DFT results

Task: estimate the rVV10 result for ZrTi2S3Se3 in P3m1.
Answer: softest optical mode frequency at q = 0 (negative if unstable) 24.08 cm-1

Q: What does hybrid DFT (HSE06) give for Al3BN2P2 in P-4m2 (+1.6% biaxial strain in the (001) plane)?
A: The softest optical mode frequency at q = 0 (negative if unstable) is 187.0 cm-1.

Q: What does DFT-PBEsol give for LiO in C2/m?
A: The softest optical mode frequency at q = 0 (negative if unstable) is 216.0 cm-1, the lattice thermal conductivity (κxx + κyy + κzz)/3 at room temperature is 11.82 W/(m·K) and the average lattice thermal conductivity of the isotopically pure crystal at room temperature is 11.91 W/(m·K).

Q: What does hybrid DFT (HSE06) give for In4AlP3Sb2 in Imm2?
A: The softest optical mode frequency at q = 0 (negative if unstable) is 37.44 cm-1.

Q: What does GAM give for Li3NbO4 in I-42m?
A: The softest optical mode frequency at q = 0 (negative if unstable) is 247.6 cm-1, the average high-frequency dielectric constant is 3.042, the long-wavelength refractive index n∞ averaged over polarisation directions is 1.744 and the birefringence Δn (ne − no) is -0.009.

Q: What does DFT-PBEsol give for hexagonal Pd2Ge (-3% (0001) biaxial strain)?
A: The softest optical mode frequency at q = 0 (negative if unstable) is 63.69 cm-1.

Task: estimate the PET-OMat-S (machine-learned potential) result for Ga4P2AsSb in P3m1 (+1% strain applied along the [1-100] axis).
Answer: softest optical mode frequency at q = 0 (negative if unstable) 38.00 cm-1

Q: What does DFT (r2SCAN) give for MoNi in Pmma (same cell size and shape as MoPt)?
A: The softest optical mode frequency at q = 0 (negative if unstable) is 17.12 cm-1.

Task: estimate the MACE-MPA-0 (machine-learned potential) result for BiScS3 in P21/m.
Answer: softest optical mode frequency at q = 0 (negative if unstable) 42.15 cm-1

Task: estimate the DFT (r2SCAN) result for ScPtGa in P63/mmc (same cell size and shape as TiPtGa).
Answer: softest optical mode frequency at q = 0 (negative if unstable) 94.97 cm-1

Q: What does PET-OMAD-S (machine-learned potential) give for cubic ReO3 in Pm-3m (P = 6 GPa)?
A: The softest optical mode frequency at q = 0 (negative if unstable) is 353.9 cm-1.

Task: estimate the PET-OMat-S (machine-learned potential) result for MnFeIn2 in Fm-3m.
Answer: softest optical mode frequency at q = 0 (negative if unstable) 116.3 cm-1

Q: What does DFT (r2SCAN) give for In3GaPSb3 in Pm (under +3% shear between [001] and [010])?
A: The softest optical mode frequency at q = 0 (negative if unstable) is 30.92 cm-1.

Task: estimate the DFT-PBEsol result for TaTi3C2N2 in I4/mmm.
Answer: softest optical mode frequency at q = 0 (negative if unstable) 157.1 cm-1, phonon resistivity ρph perpendicular to c at room temperature 17.53 μΩ cm, c-axis resistivity due to electron-phonon scattering at room temperature 17.36 μΩ cm, dimensionless electron–phonon coupling λel-ph 0.587 and electronic mean free path ℓ at room temperature 5.199 nm

Task: estimate the DFT-PBEsol result for LiBrF2 in P63/mmc.
Answer: softest optical mode frequency at q = 0 (negative if unstable) -67.93 cm-1

Q: What does hybrid DFT (HSE06) give for Ti2V3Mn in R-3m?
A: The softest optical mode frequency at q = 0 (negative if unstable) is 176.2 cm-1.

Task: estimate the DFT (r2SCAN) result for In7P6Sb in R3m.
Answer: softest optical mode frequency at q = 0 (negative if unstable) 26.00 cm-1

Q: What does r2SCAN+D3(BJ) give for Y2CBr2 in R-3m?
A: The softest optical mode frequency at q = 0 (negative if unstable) is 79.54 cm-1.

Task: estimate the DFT-PBEsol result for WAs2 in C2/m (+0.5% (001) biaxial strain).
Answer: softest optical mode frequency at q = 0 (negative if unstable) 116.3 cm-1

Task: estimate the PET-OMat-S (machine-learned potential) result for La3Zn2Ga in P4/mmm.
Answer: softest optical mode frequency at q = 0 (negative if unstable) 59.12 cm-1

Task: estimate the DFT-PBEsol result for CdN6 in C2.
Answer: softest optical mode frequency at q = 0 (negative if unstable) 50.67 cm-1, average high-frequency dielectric constant 3.469 and long-wavelength refractive index n∞ averaged over polarisation directions 1.863

Q: What does DFT (r2SCAN) give for Cu2Zn3O5 in R3m (same cell size and shape as Cd2Zn3O5)?
A: The softest optical mode frequency at q = 0 (negative if unstable) is 48.39 cm-1.

When unstrained V2O5 (Pmmn) is measured, the electronic permittivity is 4 and the refractive index is 2.42.
Task: estimate the DFT-PBEsol result for alpha-V2O5 (+3% (100) biaxial strain).
Answer: softest optical mode frequency at q = 0 (negative if unstable) 67.38 cm-1, average high-frequency dielectric constant 5.228 and long-wavelength refractive index n∞ averaged over polarisation directions 2.286

Task: estimate the DFT-PBEsol result for CaCuTeF in P4/nmm (-0.75% (001) biaxial strain).
Answer: softest optical mode frequency at q = 0 (negative if unstable) 48.52 cm-1

Task: estimate the DFT (LDA) result for Cd3ZnSe2Te2 in Amm2.
Answer: softest optical mode frequency at q = 0 (negative if unstable) 29.41 cm-1

Q: What does DFT (r2SCAN) give for IrPdO4 in Cmmm?
A: The softest optical mode frequency at q = 0 (negative if unstable) is -68.59 cm-1.

Task: estimate the WC result for RhSn in P63/mmc (on the lattice of RhBi).
Answer: softest optical mode frequency at q = 0 (negative if unstable) 103.2 cm-1

Q: What does DFT (r2SCAN) give for HfV3P2 in I4mm?
A: The softest optical mode frequency at q = 0 (negative if unstable) is 122.3 cm-1.

Q: What does DFT (r2SCAN) give for HgPbF6 in R-3?
A: The softest optical mode frequency at q = 0 (negative if unstable) is 63.93 cm-1.

Task: estimate the r2SCAN+D3(BJ) result for YSbO4 in P21/c.
Answer: softest optical mode frequency at q = 0 (negative if unstable) 60.63 cm-1, average high-frequency dielectric constant 3.926 and long-wavelength refractive index n∞ averaged over polarisation directions 1.981

Q: What does hybrid DFT (HSE06) give for V3C2N in Immm (+1.5% (001) biaxial strain)?
A: The softest optical mode frequency at q = 0 (negative if unstable) is -177.0 cm-1.

Q: What does DFT (r2SCAN) give for SiSSe in I212121?
A: The softest optical mode frequency at q = 0 (negative if unstable) is 72.85 cm-1, the lattice thermal conductivity (κxx + κyy + κzz)/3 at room temperature is 7.914 W/(m·K) and the average lattice thermal conductivity of the isotopically pure crystal at room temperature is 8.222 W/(m·K).